Crystal; Symmetry; System; Theory; Remark; Result
diffusion of the pair of substitutional Mn and a vacancy on Ti sites in bulk C54 TiSi2; -; -; PBEsol; not checked against measurements; activation energy for migration 4.12 eV
orthorhombic PZO; -; Ga incorporated on the Zr sublattice (Ga_Zr), with the pure elements as reservoirs; r2SCAN with HSE06 band edges; not checked against measurements; "midgap formation energy 5.52 eV; ground-state defect charge for E_F − E_V = E_g/2 -1 e"
freestanding HfO2 membrane with (001) faces and 6 cation layers, derived from the antipolar orthorhombic Pbca polymorph; -; indexed on a 10.0 × 5.2 × 5.0 Å cell, bare, doped with 2 La for Hf and 1 O vacancy per 52 Å² cell, dopants in the second cation layer; LDA on r2SCAN+rVV10 geometries; "not checked against measurements; includes a lasting rearrangement of the host"; "La dissolution energy from hexagonal-phase La2O3, with monoclinic HfO2 as by-product 0.270 eV per La; Δ(E_vac,near − E_vac,far) on doping (faces near to and far from the dopants) -0.49 eV"
α-cristobalite SiO2(101) surface with 4.9 single silanol groups per nm²; -; "band of the Hf-O stretch of O bonded to Ge and Hf (mixed with the Ge-O stretch of O bonded to Ge and Hf; one mode per cell) at the reacting site after the step Ge-O-H* + HfCl4 → Ge-O-HfCl3* + HCl (earlier: GeCl4 binds at O-H and loses Cl as HCl, then H2O replaces the grafted group's Cl with OH, releasing HCl (three times)), 1.6 nm² cell"; rev-vdW-DF2; the product may have lower forms; average length of the bonds undergoing the stretching vibration 1.936 Å
reaction Si2H6* → 2 SiH3* on Co/Si-terminated CoSi(100) precovered with 2.6 acac per nm²; -; 1.56 nm² cell, acac: acetylacetonate; optB88-vdW//rev-vdW-DF2; "the same calculation in rev-vdW-DF2 missed its lab check on clean surfaces' barriers; the surface itself rearranges; the layer rearranges into a higher form than its reference, and a lower one may exist; it may split as it lands; the barrier may be too high, as the path starts above the reactants' lowest state"; E_a from the adsorbed reactant 1.17 eV
bare Rh(111) surface; -; ordered monolayer of the phosphonic acid C6H2F5O3P (R-PO(OH)2 → RPO3H* + ½ H2, R = pentafluorophenyl), 3.22 molecules per nm², 2 per cell; r2SCAN+rVV10 on rev-vdW-DF2 geometries; not checked against measurements; "monolayer formation energy per molecule from the uncoated substrate and the vapor (negative values favorable) -2.23 eV; work function of the bare surface 5.24 eV"
m-hafnia; -; Ba incorporated on the Hf sublattice (Ba_Hf), charge -1, spin 1/2, about C1 symmetry, nucleus: O with 1 O at 2.04 Å and 4 Hf at 2.12 to 2.75 Å, with the most spin; r2SCAN on HSE06 geometries; this charge is never the stable one; "eQV_zz/h at the ¹⁷O nucleus -7.01 MHz; net unpaired spin inside the atomic Voronoi polyhedron 0.503 electrons"
rutile titanium dioxide; -; Co incorporated on the Ti sublattice (Co_Ti), charge 0, spin 1/2, about C1 symmetry, nucleus: Ti with 6 O at 1.88 to 2.01 Å, 3.5 Å from the atom with the most spin; r2SCAN on HSE06 geometries; "not checked against measurements; a lower, rearranged state exists"; C_Q(⁴⁷Ti) -21.6 MHz
cubic yttria; -; Al–H defect pair (Al_Y–H_i), charge 0, spin 1/2, on the Y site with 6 O at a mean 2.28 Å, about C1 symmetry; DD-PBE0 on HSE06 geometries; this charge is never the stable one; "spin population summed over all Al atoms 0.00 electrons; spin population summed over all H atoms 0.55 electrons; spin population summed over all O atoms 0.43 electrons; spin population summed over all Y atoms 0.02 electrons"
amorphous multicomponent oxide with In, Ga and Zn cations in a mole ratio of 5:1:3; -; In atom (bonded to 5 O at 2.07 to 2.20 Å), defect-free, quenched sample 5; r²SCAN; "such values missed their lab check, which had only other elements; a learned potential made the glass"; "¹¹⁵In C_Q -175 MHz; asymmetry parameter η of the electric field gradient tensor 0.61"
Ir(111) clean surface; -; reaction CoCp2 → Co(C5H5)* + C5H5* (dissociative adsorption), 1.02 nm² cell; r2SCAN+rVV10; "this method missed its lab check on barriers; a higher saddle may lie on the way; the saddle covers only a later part of the step; the saddle may be that of another motion"; "activation barrier relative to the adsorbed state 0.58 eV; TS energy vs. separated reactants -1.19 eV"
near-interfacial nitrogen vacancy in the SiO2/GaN(1-100) system; -; 0.5 Å into the GaN from interface 1, at a site bonded to 3 Ga + 1 Si; TASK; "one site in one model; the same calculation in HSE06 missed its lab check"; effective correlation energy U_eff at charge state -2 0.60 eV
monoclinic gallium(III) oxide; -; N–vacancy defect pair (N_O–V_O), on the O site with 4 Ga neighbours at a mean 2.01 Å and the O site with 3 Ga neighbours at a mean 1.87 Å, net spin 1 μB at charge +2 and 0 μB at charge +1, in a metastable form at charge +1; DD-r2SCAN; such barriers missed their lab check, and real ones can be far lower; "height of the crossing point above the initial-state minimum in the configuration coordinate diagram, electron capture at q = +2 0.34 eV; E_b (Marcus), electron capture, q = +2 0.34 eV"
c-silicon; -; substitutional Au dopant adjacent to an interstitial vanadium atom, charge 0, spin 1, about C3v symmetry, nucleus: V with 9 Si at 2.46 to 2.75 Å and 1 Au at 2.58 Å, part of the defect and with the most spin; PBEsol on HSE06 geometries; "transition-metal guests' couplings missed their lab check; the orbital term is left out, and may be large"; "isotropic hyperfine constant a_iso of vanadium-51 -61.1 MHz; dipolar ⁵¹V hyperfine coupling T (A∥ = a_iso + 2T) -22.7 MHz"
amorphous In-Ga-O with In:Ga = 2:1; -; "Ga atom (bonded to 5 O; 2.37 Å from the defect) at an O vacancy holding two H (charge +2; as one H on metal and a hydroxyl; the missing O was bonded to 1 In and 2 Ga; nearest metals Ga at 1.8 Å, Ga at 2.0 Å, In at 2.6 Å, In at 3.3 Å and In at 3.3 Å)"; r²SCAN; "not checked against measurements; a learned potential made the glass; includes a lasting rearrangement of the glass; without the cell's charged background, about 0.2 eV higher per unit of positive charge; with the core hole its sign may differ"; "initial-state chemical shift of the Ga 1s binding energy from its mean in the defect-free film 0.45 eV; initial-state ΔBE(Ga 1s) vs. the same atom without the defect 0.41 eV"
ScAl; Pm-3m; freestanding 0.95-nm-thick (110)-oriented thin film, 4 atomic layers, 300 K, current along [001]; r²SCAN; not checked against measurements; "Sharvin conductance per unit width 5.31 G₀/nm; Sharvin conductance per unit area 0.432 ×10¹⁵ S/m²; ballistic conductance per unit area relative to bulk 1.14; conductivity ratio σ/σ_bulk assuming equal, constant relaxation times 0.949"
Ru2Al3; I4/mmm; helium trapped by the aluminum vacancy, the lowest of the inequivalent Al sites, He next to 9 Al and 5 Ru; r2SCAN+rVV10 on rescaled r2SCAN geometries; not checked against measurements; "binding energy E_b between the vacancy and the He interstitial (zero-point vibrations omitted, positive if binding is favourable) 2.63 eV; E_b(He–vacancy) for interstitial He (positive = bound, incl. r²SCAN ZPE) 2.65 eV"
hexagonal La2O3; P-3m1; interstitial H next to interstitial H, charge 0; r²SCAN; such values missed their lab check; "initial-state O 1s core-level binding energy shift relative to the pristine crystal, averaged over 4 atoms at 2.5 Å from the defect center (lower value of 2 inequivalent site types at that distance) -0.06 eV; initial-state O 1s core-level binding energy shift relative to the pristine crystal, averaged over 2 atoms at 2.5 Å from the defect center (higher value of 2 inequivalent site types at that distance) 0.01 eV; initial-state O 1s core-level binding-energy shift relative to the perfect crystal, averaged over 2 atoms 3.1 Å from the defect center 0.01 eV"
the aqueous half-reaction [Te(OH)6] + 2 e⁻ ⇌ [TeO3]²⁻ + 3 H2O; -; -; r2SCAN-D4/SMD//B3LYP-D4 with no outer waters and a literature proton hydration energy; "the same calculation in ωB97M-V/SMD missed its lab check; the method's mean absolute error on like measurements is 0.26 V"; standard electrode potential relative to the standard hydrogen electrode (SHE) 0.07 V
cobalt; P6_3/mmc; step along the [1-210] direction, of the type produced by an offcut toward (10-10), on the (10-11)-oriented surface, unreconstructed, terrace ending in a close pair of planes, one layer high, from the vicinal (20-21) surface with terraces 8.0 Å wide, second lowest-energy edge termination in PBEsol, whose least coordinated atom is Co with 6 neighbours; PBEsol; such dipoles came out smaller than the few measured ones; step dipole per period along the edge (positive values lower the work function) 0.213 D
W(110) with an ordered (2×1) O adlayer in triply coordinated sites at θ = 1/2; -; reaction H2 → H* + H* (dissociative adsorption), 1.13 nm² cell; r2SCAN+rVV10; -; "zero-point vibrational energy (ZPVE) correction to the barrier height, measured from the adsorbed state 0.03 eV; zero-point correction to E_TS, with the separated reactants as the zero of energy 0.06 eV; ZPE contribution to the adsorption energy of the precursor state before reaction 0.03 eV; ZPE(product) − ZPE(separated reactants) 0.07 eV"
the reaction N(CH3)2* → CH3N* + CH3* on Al-terminated D023-ZrAl3(110); -; -; r2SCAN+rVV10//rev-vdW-DF2; the same calculation in rev-vdW-DF2 missed its lab check; E_a from the adsorbed reactant 2.31 eV
gaseous Pt(OH)(hfac); -; name: (hexafluoroacetylacetonato)(hydroxo)platinum; PBE0-D3(BJ)//ωB97X-D3(BJ); not checked against measurements; "first vertical ionization energy 9.06 eV; IE_ad 8.61 eV; vertical electron affinity 2.01 eV; adiabatic electron affinity 2.50 eV; anion vertical detachment energy 3.19 eV"
amorphous In-Ga-Zn oxide (In:Ga:Zn = 2:3:1); -; O atom (bonded to 2 In and 1 Ga at 1.81 to 2.24 Å), defect-free, quenched sample 8; HSE06 on r2SCAN geometries; "such values missed their lab check; a learned potential made the glass"; C_Q (e²qQ/h) of ¹⁷O 5.48 MHz
cubic cadmium telluride; -; Mo incorporated on the Cd sublattice (Mo_Cd); r2SCAN+rVV10 with HSE06 band edges; such peaks were too low in GaN; free-to-bound emission peak (radiative electron capture, initial q = +2) 0.76 eV
orthorhombic antimony triselenide; -; Pd incorporated on the Sb sublattice (Pd_Sb), on the 4c site with 5 Se neighbours at a mean 2.84 Å; r2SCAN+rVV10 with HSE06 band edges; less sure for a partly filled d or f shell; "(+/0) level relative to the valence band maximum 0.32 eV; (+/0) level's depth below the conduction band minimum 1.09 eV; (0/−) level relative to the valence band maximum 0.70 eV; (0/−) level's depth below the conduction band minimum 0.71 eV; (−/3−) level relative to the valence band maximum 1.05 eV; (−/3−) level's depth below the conduction band minimum 0.36 eV"
gas-phase reaction e + W(CO)3(PH3) → CO⁺ + W(CO)2(PH3) + 2e; -; -; CCSD(T)//ωB97X-D3(BJ); not checked against measurements; E_th (thermochemical, 0 K) 16.22 eV
wet-chemical scission of the zirconium silicate model compound Zr(OSiH3)2(OH)–OSiH3 at its Zr–O linkage by HF combined with H3O⁺ in aqueous medium; -; 3 further explicit waters, etchant at 1 mol/L, its parts already together, a path on which the metal first binds the new group; r2SCAN-D4/SMD//B3LYP-D4; "this method missed its lab check; includes the metal's uptake of water; the metal may hold too few waters; forms with a further bridge, which can be much lower, were left out"; "TS3 free energy vs. free reactants (Zr-O bond rupture, 25 °C) -46.8 kJ/mol; relative free energy of the product complex (PC) at 25 °C, with the sum of the isolated reactants set to zero -60.3 kJ/mol"
molybdenum; Im-3m; ordered substitutional alloy with Ru occupying 1/16 of the Mo sites, neutral Mo15Ru cell of symmetry Pm-3m, in tension along [100], other stresses relaxed; r²SCAN; -; "transverse strain perpendicular to the loading direction and to [010] at 1% tensile strain -0.3 %; transverse strain perpendicular to the loading direction and to [010] at 2.5% tensile strain -0.6 %; transverse strain perpendicular to the loading direction and to [010] at 5% tensile strain -1.3 %; transverse strain perpendicular to the loading direction and to [010] at 7.5% tensile strain -1.9 %; transverse strain perpendicular to the loading direction and to [010] at 10% tensile strain -2.6 %; transverse strain perpendicular to the loading direction and to [010] at 11.2% tensile strain -3.0 %"
4H-silicon carbide; -; Si–vacancy defect pair (Si_C–V_C), 4H polytype, charge +1, C1 symmetry; PBEsol at r2SCAN's lattice; -; average distance between the defect Si atom and 4 neighboring Si atoms 2.192 Å
vitreous Hf2Si2O5N2; -; reaction Si-O + H2 → Si-H + H-O of one molecule with one Si-O bond, at one 1.64 Å bond picked for a low transition state, with the attacked Si bonded to 3 O and 1 N, and the leaving O to 1 Si and 2 Hf at angles of 90° and 138° to the bond; r2SCAN on r2SCAN+rVV10 geometries; "not checked against measurements; a learned potential made the glass; the search is unsure in glasses with a metal"; energy of the pre-reaction complex relative to the gas-phase molecule and the bare glass 0.12 eV
hydroxylated α-Al2O3(0001) surface bearing 15.3 bridging OH per nm²; -; reaction O-H* + Si(OMe)4 → O-Si(OMe)3* + MeOH (first ligand exchange), 1.37 nm² cell; rev-vdW-DF2//r2SCAN+rVV10; r2SCAN+rVV10 missed its lab check on barriers; "energy barrier relative to the adsorbed reactants 0.59 eV; energy of the transition state with respect to the infinitely separated reactants -0.17 eV; E(TS) − E(adsorbed products) 0.97 eV; effective activation barrier E_eff (maximum height of any state above any preceding state, desorption included) 0.71 eV"